First-principles data

According to PBEsol, the (11-20) surface of V2RhC (R3m) (4.3 Å film) has a work function of 4.32 eV. According to HISS, the (100) facet of AuRh2Zr2 (#127) (7.3 Å thick) has a calculated band gap of 0.00 eV. At the HSE06 level, Al2GaP3 (#157) shows a calculated smallest direct gap of 2.736 eV. At the r2SCAN level, the (010) facet of Bi2Sr2O2S3 (#12) (4.0 Å thick) shows an ionization potential of 5.48 eV. According to PBEsol, Ca substituting for Y (site 1 of 4) in Y4Al4O11 (Pm) (1 in 8) (remark: doubtful) has a net spin moment of the cell of 0.996 μB. According to r2SCAN, substitutional As on the N site (As_N) in La4NS3Cl3 (#186) (sublattice concentration 1/4) has a lattice constant a of 9.590 Å, a lattice constant c of 7.107 Å, a mean distance from the doped site to its 4 nearest neighbours of 2.699 Å and a change in volume per atom of 3.980 %. According to PBEsol+DMFT, the (110) facet of Ga2Pd3Mn (#123) (6.6 Å thick) has a largest lasting moment of a d shell in the paramagnet of 4.181 μB and a largest instantaneous moment of a d shell of 4.240 μB. At the r2SCAN level, the (10-10) facet of CrNbSi (#189) (11.4 Å thick) (remark: doubtful) shows a surface energy of 2.60 J/m2. At the PBEsol level, Al8Co2Rh4PtRu (#10) shows a density of states within about 0.4 eV of the Fermi level of 0.381 states/eV per atom. According to r2SCAN, the (110) facet of Al2GeTe (#122) (19.0 Å thick) has an ionization potential of 5.04 eV. At the r2SCAN+D3(BJ)-ATM level, a neutral vacant O site (Va_O) (2-fold site) in Ta2NaKO6 (#38) (40-atom simulation cell) (remark: doubtful: the moment doesn't fit the electron count, so bands are partly filled on this k-mesh) shows a net spin moment of the cell of 1.446 μB and a largest spin moment on one atom of 0.070 μB. According to r2SCAN, Ag3KRb2C6 (#12) has a volume of 25.9 Å³/atom. According to HSE06+D3(BJ), a neutral vacant S site (Va_S) (site 2 of 3) in Ga7InSe5S3 (#156) (48-atom simulation cell, with respect to the elemental phases) (remark: doubtful: it includes the strain energy of another functional's geometry) has a formation energy of 2.53 eV. At the PET-MAD-S 1.6+D3(BJ) (machine-learned potential) level, Rb3KCl8F4 (#139) shows a highest zone-centre vibration of the computed cell of 476.2 cm⁻¹ and an energy of mixing from RbCl2F and KCl2F in the P4/mmm structure of 1.176 meV/atom. According to PBEsol, the (100) facet of Pd7ScAs2 (#139) (8.0 Å thick) has a work function of 4.53 eV. According to AM05, the (001) surface of Ca2PN3 (Cmce) (5.6 Å film) (remark: doubtful: it includes the strain energy of another functional's geometry) has a surface energy of 1.21 J/m2.